At the HSE06 hybrid DFT level, MnAgAl<sub>2</sub> (110) (space group #123) (5.9 Å thick layer) shows a largest spin moment on one atom of 4.046 μB.
At the DFT (PBEsol) level, ordered Sr<sub>0.75</sub>Ca<sub>0.25</sub>O<sub>3</sub> (space group #5) shows an electron effective mass of 1.34 m_e.
According to DFT-LDA, In<sub>4</sub>B<sub>4</sub>P<sub>2</sub>SbAs<sub>5</sub> (space group #121) has a computed band gap of 0.00 eV.
At the r2SCAN meta-GGA level, CoAl<sub>3</sub> (space group #136) shows a lattice constant a of 6.216 Å, a lattice constant c of 6.192 Å, a density of 3.883 g/cm³, a mean distance to the nearest neighbour of 2.345 Å and a shortest distance between two atoms of 2.337 Å.
According to HSE06 hybrid DFT, a C-for-N substitution (5-fold site) in Nb<sub>4</sub>N<sub>5</sub> (space group #87) (1 of 20 replaced) has a substitution energy of 1.52 eV.
At the DFT (PBEsol) level, CdS (cadmium sulfide) (space group #160) shows a computed smallest direct gap of 1.064 eV. Experiment gives CdS (greenockite, P63mc) a band gap of 2.4 eV.
According to DFT (PBEsol), YZrAs (space group #129) has a bulk modulus of 100 GPa.
At the rVV10 level, a neutral Ti vacancy (next to 6 Se) in ordered Hf<sub>0.6</sub>Ti<sub>0.4</sub>Se<sub>1.8</sub>Te<sub>0.2</sub> (space group #156) (45 atoms per supercell) shows a density of states within about 0.4 eV of the Fermi level of 0.265 states/eV per atom.
According to HSE12, Hf<sub>5</sub>N<sub>4</sub> (100) (space group #87) (14.2 Å thick layer) has a computed band gap of 0.00 eV.
At the r2SCAN meta-GGA level, a Ga-for-Si substitution (next to 3 Mo and 3 Ti) in Ti<sub>5</sub>MoC<sub>4</sub>Si<sub>2</sub> (space group #156) (1 of 8 replaced) shows a density of states within about 0.4 eV of the Fermi level of 0.302 states/eV per atom.
According to DFT (PBEsol), a neutral In vacancy (next to 4 As) in ordered In<sub>1.5</sub>Al<sub>1.5</sub>NAs<sub>2</sub> (space group #156) (36 atoms per supercell) has a density of states within about 0.4 eV of the Fermi level of 0.210 states/eV per atom.
At the DFT-LDA level, a Si-for-C substitution (site 2 of 4) in W<sub>2</sub>Mo<sub>5</sub>C<sub>7</sub> (space group #187) (14.3% Si doping) shows a density of states within about 0.4 eV of the Fermi level of 0.328 states/eV per atom.
According to r2SCAN meta-GGA, ordered Sn<sub>0.5</sub>Ge<sub>0.5</sub>S<sub>0.25</sub>Te<sub>0.75</sub> (space group #8) has an onset of strong absorption (10 per μm) of 0.746 eV, a reflectance at 589 nm of 70.20 %, a refractive index at 589 nm of 4.617, an extinction coefficient at 589 nm of 5.515, a refractive index at 193 nm of 1.240 and an extinction coefficient at 193 nm of 1.964.
At the SOGGA level, HfPd8Al2 (space group Immm) shows a density of states within about 0.4 eV of the Fermi level of 0.358 states/eV per atom.
At the optB88-vdW level, K<sub>2</sub>Pd<sub>3</sub>Te<sub>4</sub> (001) (space group #69) (20.2 Å thick layer) shows an ionization potential of 3.67 eV.
At the DFT (PBEsol) level, Ru<sub>2</sub>PtNi (11-20) (space group #160) (5.3 Å thick layer) shows a surface energy of 2.81 J/m2.
At the HSE06 hybrid DFT level, a Co-for-Ni substitution in MgScNi<sub>4</sub> (space group #216) (1 of 16 replaced) (remark: doubtful: it includes the strain energy of another functional's geometry) shows a substitution energy of -0.41 eV.
According to vdW-DF2, SrLaCo (001) (space group #63) (9.8 Å thick layer) has a work function of 1.21 eV.
According to HSE06 hybrid DFT, Cr substituting for Al in delafossite CuAlO2 (space group R-3m) (1 in 16) has a substitution energy of 1.93 eV.
At the rev-vdW-DF2+SOC level, MgIn<sub>2</sub>HfO<sub>6</sub> (space group #146) shows a computed widest gap near the Fermi level of 2.624 eV and a computed gap between filled and empty levels of 2.624 eV.
According to optPBE-vdW, CsCuS (100) (space group #63) (10.5 Å thick layer) (remark: doubtful: it includes the strain energy of another functional's geometry) has a surface energy of 0.34 J/m2.
At the DFT (PBEsol) level, ZnSe (zinc selenide) (space group #21) shows an onset of strong absorption (10 per μm) of 2.762 eV, a reflectance at 589 nm of 32.27 %, a refractive index at 589 nm of 3.614, an extinction coefficient at 589 nm of 0.230, a refractive index at 193 nm of 1.565 and an extinction coefficient at 193 nm of 2.248. When ZnSe (F-43m) is measured, the refractive index is 2.4 (infrared).
At the SG4 level, the (101) surface of V6Ga2C (space group I4/mmm) (8.8 Å film) shows a work function of 4.22 eV.
At the DFT (PBEsol) level, CuAgAu<sub>2</sub>Ga<sub>4</sub>O<sub>8</sub> (space group #12) shows a computed band gap of 0.40 eV.
According to HISS, a 2D sheet of Ti<sub>2</sub>ZrMoTe<sub>8</sub> (space group #10) (1 layer thick) (remark: not the ground state; doubtful: this k-mesh is coarse for a metal) has a work function of 5.20 eV.
According to HSE06 hybrid DFT, YBi<sub>3</sub>Mo<sub>4</sub>N<sub>12</sub> (space group #5) (remark: doubtful: it includes the strain energy of another functional's geometry) has an energy of mixing from YMoN3 and BiMoN3 in the C2/c structure of 5.415 meV/atom.
According to SCAN, CuGaSeTe (space group #24) (remark: doubtful: it includes the strain energy of another functional's geometry) has a formation energy of -0.38 eV/atom.
According to rev-vdW-DF2, ScHf<sub>2</sub>N<sub>3</sub> (10-10) (space group #164) (11.0 Å thick layer) has a work function of 4.43 eV.
According to HSE06 hybrid DFT, the (100) surface of Ba2HgAsBi (space group Cmc21) (7.2 Å film) has a computed band gap of 1.16 eV.
At the HSE06 hybrid DFT level, Nb<sub>3</sub>Cr (space group #225) shows a density of states within about 0.4 eV of the Fermi level of 0.966 states/eV per atom.
At the r2SCAN+SOC level, Zr substituting for La in LaYSbBi (space group R3m) (25% Zr) shows a density of states within about 0.4 eV of the Fermi level of 0.302 states/eV per atom.
According to HSE06 hybrid DFT, Ir<sub>4</sub>Ni (100) (space group #87) (14.9 Å thick layer) has a work function of 5.04 eV.